When oxygen vacancy near the interface of (0001)-oriented GaN with HfO2 (0.8 Å into the amorphous HfO2 from interface 1, the Ga face, (0001), of GaN against HfO2, total charge +1, reaction: H in the O vacancy → the vacancy + H on a nearby anion) is calculated with HISS + transition-state theory with a kT/h prefactor (remark: one path at one site in one model; the products have a lower arrangement; not checked against measurements), the decadic logarithm of the ZPVE-corrected rate constant of the reverse reaction in s⁻¹ at 125 °C is 4.3 and the decadic logarithm of the ZPVE-corrected rate constant of the reverse reaction in s⁻¹ at 400 °C is 8.1.

We ran optB88-vdW//rev-vdW-DF2 on PtF6 adsorbed on Si-terminated PtSi(011) (axes b < a < c) precovered with 3.8 CH3 per nm² (in-plane cell area 1.58 nm²) (remark: the same calculation in rev-vdW-DF2 missed its lab check on clean surfaces; an adsorbed state may be short-lived; it may split as it lands) and found that its binding energy to the surface (negative if bound) is -7.07 eV.

When ordered Be-for-Ge substitution (1 per 16 Ge sites) in Ge (germanium) (#227) (charge-neutral Ge15Be cell with F-43m symmetry, sheared on the (111) plane in the [11-2] direction, remaining stresses relaxed to zero) is calculated with r2SCAN, the separation of the germanium–beryllium neighbours most extended by the load when sheared to 0% strain is 2.275 Å, the separation of the germanium–beryllium neighbours most extended by the load when sheared to 1.4% strain is 2.277 Å, the separation of the germanium–beryllium neighbours most extended by the load when sheared to 3.5% strain is 2.275 Å, the separation of the germanium–beryllium neighbours most extended by the load when sheared to 7% strain is 2.275 Å, the separation of the germanium–beryllium neighbours most extended by the load when sheared to 10.5% strain is 2.283 Å and the separation of the germanium–beryllium neighbours most extended by the load when sheared to 14% strain is 2.288 Å.

When gaseous RuOI (name: iodooxoruthenium) is calculated with G0W0@ωB97X-D3(BJ)//ωB97X-D3(BJ) (remark: not checked against measurements; a ground state's spin is unsure), the BE of occupied level 1 (levels counted from the highest, degeneracies grouped) is 9.0 eV, the BE of occupied level 2 (levels counted from the highest, degeneracies grouped) is 9.1 eV, the BE of occupied level 3 (levels counted from the highest, degeneracies grouped) is 9.2 eV, the BE of occupied level 4 (levels counted from the highest, degeneracies grouped) is 9.8 eV, the BE of occupied level 5 (levels counted from the highest, degeneracies grouped) is 9.8 eV and the BE of occupied level 6 (levels counted from the highest, degeneracies grouped) is 10.2 eV.